Simulation summary

| formula | case | theory | remark | log10(k_1/s⁻¹), forward step, T = 200 °C | log10(k_1/s⁻¹), forward step, T = 300 °C | log10(k_1/s⁻¹), forward step, T = 400 °C |
|---|---|---|---|---|---|---|
| the reaction Rh(cod)(Cp)* → Rh(cyclo[CCHCHCHCH])(cod)* + H* on Rh(211) precovered with 7.3 CO per nm² | 1.78 nm² cell, cod: 1,5-cyclooctadiene | harmonic transition-state theory on optB88-vdW//rev-vdW-DF2 | the same calculation in rev-vdW-DF2 missed its lab check on clean surfaces' barriers; an adsorbate's ring lies on the surface, and has nearly left its metal; may be too fast, as any rise to the separated fragments isn't counted | 1.0 | 3.0 | 4.5 |